Computed values

Calculations on Mg2Ni2H in P4/mmm with DFT (r2SCAN) yield a cell volume per atom of 11.5 Å³ per atom.

Calculations on HfNbB3 in Cmcm with DFT (r2SCAN) yield a magnetic moment per atom of 0.00 Bohr magnetons per atom.